1. Mo (Im-3m), ordered alloy with Ta on 1 of 16 Mo sites, neutral Mo15Ta cell of symmetry Pm-3m, in tension along [100], other stresses relaxed: r2SCAN ΔV/V_0 at 13.4% tensile strain 5.5 %, ΔV/V_0 at 15% tensile strain 5.8 %, ΔV/V_0 at 17.5% tensile strain 5.9 %
2. hafnium carbide (HfC) (Fm-3m, cubic), under (111)[11-2] shear, all other stress components relaxed: r2SCAN (remark: past the first instability in r2SCAN) relative volume change at 42% shear strain 14.3 %, relative volume change at 45.5% shear strain 16.4 %, relative volume change at 49% shear strain 18.5 %
3. platinum dialuminide (PtAl2) (Fm-3m, cubic), fluorite type, uniaxial deformation normal to (111), transverse strains held at zero: r2SCAN ΔV/V_0 at 1.2% tensile strain 1.2 %, ΔV/V_0 at 3% tensile strain 3.0 %, ΔV/V_0 at 6% tensile strain 6.0 %, ΔV/V_0 at 9% tensile strain 9.0 %, ΔV/V_0 at 12% tensile strain 12.0 %, ΔV/V_0 at 15% tensile strain 15.0 %
4. titanium diboride (TiB2) (P6/mmm, hexagonal), AlB2 structure, under uniaxial tensile stress along [10-10]: r2SCAN ΔV/V_0 at 1% tensile strain 0.7 %, ΔV/V_0 at 2.5% tensile strain 1.8 %, ΔV/V_0 at 5% tensile strain 3.7 %, ΔV/V_0 at 7.5% tensile strain 5.6 %, ΔV/V_0 at 10% tensile strain 7.4 %, ΔV/V_0 at 12.5% tensile strain 9.1 %
5. rhodium aluminide (RhAl) (Pm-3m, cubic), under uniaxial tension along [100], all other stress components relaxed: r2SCAN (remark: past the first instability in r2SCAN) ΔV/V_0 at 42.5% tensile strain 15.9 %, ΔV/V_0 at 45% tensile strain 17.3 %, ΔV/V_0 at 47.5% tensile strain 18.6 %, ΔV/V_0 at 50% tensile strain 19.9 %, ΔV/V_0 at 52.5% tensile strain 21.3 %, ΔV/V_0 at 55% tensile strain 22.6 %
6. tungsten carbide (WC) (P-6m2, hexagonal), WC structure, under uniaxial compressive stress along [2-1-10]: r2SCAN (remark: the structure may change to another form before the highest stress; past the first instability in r2SCAN) (V − V_0)/V_0 at 22% strain in compression -9.7 %, (V − V_0)/V_0 at 23% strain in compression -9.3 %, (V − V_0)/V_0 at 24% strain in compression -8.9 %, (V − V_0)/V_0 at 26% strain in compression -9.3 %, (V − V_0)/V_0 at 28% strain in compression -9.8 %, (V − V_0)/V_0 at 30% strain in compression -9.8 %
7. cobalt monosilicide (CoSi) (P213, cubic), B20 structure, uniaxial tension along [110]: r2SCAN ΔV/V_0 at 1% tensile strain 0.5 %, ΔV/V_0 at 2.5% tensile strain 1.2 %, ΔV/V_0 at 5% tensile strain 2.4 %, ΔV/V_0 at 7.5% tensile strain 3.6 %, ΔV/V_0 at 10% tensile strain 4.8 %, ΔV/V_0 at 12.5% tensile strain 5.8 %
8. rhodium (Rh) (Fm-3m, cubic), stretched along [111] with all other stress components relaxed to a constant 4 GPa hydrostatic pressure, stress and strain in excess of their hydrostatic values: r2SCAN (remark: run without spin, though a magnetic state lies lower at the highest stress; past the first instability in r2SCAN) ΔV/V_0 at 10% tensile strain 6.4 %, ΔV/V_0 at 12.5% tensile strain 8.1 %, ΔV/V_0 at 15% tensile strain 9.7 %, ΔV/V_0 at 17.5% tensile strain 11.5 %, ΔV/V_0 at 20% tensile strain 13.2 %, ΔV/V_0 at 22.5% tensile strain 15.0 %
9. ZnTe (F-43m), in shear on (111) along [-1-12], other stresses relaxed: r2SCAN relative volume change at 1.4% shear strain 0.0 %, relative volume change at 3.5% shear strain 0.0 %, relative volume change at 7% shear strain -0.1 %, relative volume change at 10.5% shear strain -0.1 %, relative volume change at 14% shear strain -0.2 %, relative volume change at 17.5% shear strain -0.3 %
10. calcium oxide (CaO) (Fm-3m, cubic), under (111)[11-2] shear, all other stress components relaxed: r2SCAN relative volume change at 1.4% shear strain 0.0 %, relative volume change at 3.5% shear strain 0.1 %, relative volume change at 7% shear strain 0.5 %, relative volume change at 10.5% shear strain 1.1 %, relative volume change at 14% shear strain 2.0 %, relative volume change at 17.5% shear strain 3.1 %
11. scandium trialuminide (Al3Sc) (Pm-3m, cubic), L12, pulled along [211], free to relax laterally and in shear: r2SCAN (remark: past the first instability in r2SCAN) ΔV/V_0 at 17.5% tensile strain 11.7 %, ΔV/V_0 at 20% tensile strain 13.3 %, ΔV/V_0 at 22.5% tensile strain 14.9 %, ΔV/V_0 at 25% tensile strain 16.4 %, ΔV/V_0 at 27.5% tensile strain 17.7 %
12. cobalt aluminide (CoAl) (Pm-3m, cubic), under (112)[-1-11] shear, all other stress components relaxed: r2SCAN relative volume change at 21% shear strain 1.8 %, relative volume change at 24.5% shear strain 2.2 %, relative volume change at 28% shear strain 2.6 %, relative volume change at 31.5% shear strain 2.9 %, relative volume change at 35% shear strain 3.3 %